Calculated properties

Calculations on neutral V_Zn in tetragonal CdZnTe2 in P-4m2 (32-site supercell, all Δμ = 0 relative to the elemental phases) with r²SCAN (remark: doubtful) yield a defect formation energy of 2.50 eV.

With PBE, we obtain for neutral S_i in galena (PbS) (Pb-rich limit, 32-atom supercell) a defect formation energy of 2.86 eV.

Calculations on neutral As_P in cubic Ga4As3P in P-43m (32-site supercell, all Δμ = 0 relative to the elemental phases) with SevenNet-0 (machine-learned potential) yield a defect formation energy of 0.20 eV.

With PBEsol, we obtain for neutral Sb_Co in costibite (CoSbS) (24-site supercell, all Δμ = 0 relative to the elemental phases) a defect formation energy of 3.84 eV.

Calculations on neutral Se_i in monoclinic ZrSe3 in P2_1/m (Se-rich limit, 32-atom supercell) with PET-OMAD-S (machine-learned potential) (remark: doubtful: it includes the strain energy of another functional's geometry) yield a defect formation energy of 1.20 eV.

With LDA, we obtain for neutral Zn_i in monoclinic CdZnO2 in Cm ((10-10) biaxial strain ε = +3% (indexed on the ordered crystal's axes), 36 atoms per cell, elemental reference states) (remark: doubtful: it includes the strain energy of another functional's geometry) a defect formation energy of -0.38 eV.

With PBEsol, we obtain for neutral Li_i in beta-Si3N4 (Si-rich limit, 42-atom supercell) a defect formation energy of 2.03 eV.

With MACE-MPA-0 (machine-learned potential), we obtain for neutral H_i in cubic ScF3 (Sc-rich limit, 32-atom supercell) a defect formation energy of 2.35 eV.

With PBEsol, we obtain for neutral V_W (site 2 of 3) in tetragonal W3MoO12 in P4mm (32-site supercell, all Δμ = 0 relative to the elemental phases) a defect formation energy of 17.34 eV.

With SevenNet-0+D3(BJ) (machine-learned potential), we obtain for neutral V_S (site 2 of 4) in trigonal Hf3ZrS8 in P-3m1 (36-site supercell, all Δμ = 0 relative to the elemental phases) a defect formation energy of 3.30 eV.

Calculations on neutral V_Ge in cubic Mg2Ge (Mg-rich limit, 24-atom supercell) with r²SCAN (remark: doubtful: it includes the strain energy of another functional's geometry) yield a defect formation energy of 1.83 eV.

Calculations on a neutral O vacancy (next to 4 Zn) in MgZn2O3 in I-4m2 (under -2.4% of biaxial strain in the (001) plane, 30-atom cell, from the pure elements) with r²SCAN yield a defect formation energy of 4.03 eV.

Calculations on a neutral O vacancy in IrO2 in P42/mnm (24-atom cell, Ir-rich) with PET-OMat-S (machine-learned potential) yield a defect formation energy of 2.24 eV.

With r²SCAN, we obtain for a neutral Nb-on-Pb antisite in A15 Nb3Pb in Pm-3n (32-atom cell, Pb-rich) (remark: doubtful: it includes the strain energy of another functional's geometry) a defect formation energy of -0.67 eV.

Calculations on neutral O_i in orthorhombic Li2SiO3 in Cmc2_1 (48-site supercell, all Δμ = 0 relative to the elemental phases) with LDA yield a defect formation energy of 1.64 eV.

Calculations on neutral Ga_Mn in cubic MnGa4 in Im-3m (Mn-rich limit, 30-atom supercell) with SCAN (remark: doubtful: it includes the strain energy of another functional's geometry) yield a defect formation energy of 3.62 eV.

Calculations on neutral Li_i in orthorhombic BP in Imm2 (32-atom supercell at -1.2% equibiaxial strain parallel to (110), B-rich growth conditions) with MACE-MPA-0 (machine-learned potential) yield a defect formation energy of 0.30 eV.

Calculations on neutral V_Cd in rhombohedral CdPtF6 in R-3 (32-site supercell, all Δμ = 0 relative to the elemental phases) with r²SCAN (remark: doubtful: it includes the strain energy of another functional's geometry) yield a defect formation energy of 7.03 eV.

With PBE, we obtain for neutral In_i in rock-salt InN in Fm-3m (N-rich limit, 32-atom supercell) (remark: doubtful: it includes the strain energy of another functional's geometry) a defect formation energy of 9.05 eV.

With PBE, we obtain for a neutral Ag vacancy in Cu3AgBr4 in P-42m (under -2% of biaxial strain in the (001) plane (on the ordered crystal's own axes), 32-atom cell, from the pure elements) a defect formation energy of -0.51 eV.

Calculations on neutral B_i in cubic Zr2Co21B6 in Fm-3m (29-site supercell, all Δμ = 0 relative to the elemental phases) with PBE yield a defect formation energy of 0.03 eV.

With LDA, we obtain for neutral Cu_i in cubic Hf3N4 in I-43d (N-rich limit, 28-atom supercell) (remark: doubtful: it includes the strain energy of another functional's geometry) a defect formation energy of 1.76 eV.

Calculations on neutral V_O (3-fold site) in orthorhombic Hf2ZrSnO8 in Fmm2 (24-site supercell, all Δμ = 0 relative to the elemental phases) with PBEsol (remark: doubtful: a label or description may not fit the structure that was computed) yield a defect formation energy of 3.43 eV.

With r²SCAN, we obtain for neutral V_Ru in B2 RuAl in Pm-3m (Al-rich limit, 32-atom supercell) a defect formation energy of 0.25 eV.

Calculations on neutral V_O (site 2 of 4) in orthorhombic LaTaO4 (24-site supercell, all Δμ = 0 relative to the elemental phases) with PBEsol yield a defect formation energy of 6.47 eV.

With PBEsol, we obtain for a neutral Zr vacancy in ZrWC in P3m1 (27-atom cell, from the pure elements) a defect formation energy of 4.47 eV.

Calculations on neutral V_Si (7-fold site) in triclinic Al8C3Si3 in P-1 (28-site supercell, all Δμ = 0 relative to the elemental phases) with PET-OMAD-S (machine-learned potential) yield a defect formation energy of 0.39 eV.

With MACE-MPA-0 (machine-learned potential), we obtain for a neutral In vacancy in CdScInO4 in R3m (28-atom cell, from the pure elements) a defect formation energy of 7.27 eV.

With PET-OMAD-S (machine-learned potential), we obtain for neutral Ir_Te (site 2 of 2) in triclinic Ir3Te4Se4 in P-1 (33-site supercell, all Δμ = 0 relative to the elemental phases) a defect formation energy of 2.35 eV.

With PBE+D3(BJ), we obtain for a neutral In vacancy (next to 1 P and 3 Sb) in In2GaP2Sb in P3m1 (24-atom cell, from the pure elements) (remark: doubtful: it includes the strain energy of another functional's geometry) a defect formation energy of 0.73 eV.

With MACE-MPA-0 (machine-learned potential), we obtain for neutral V_Ga (10-fold site) in tetragonal PdGa5 in I4/mcm (Ga-rich limit, 48-atom supercell) a defect formation energy of 0.30 eV.

With r²SCAN, we obtain for neutral Si_Ge (next to 4 Si) in trigonal SnSi2Ge3 in P3m1 (24-site supercell, all Δμ = 0 relative to the elemental phases) a defect formation energy of 0.06 eV.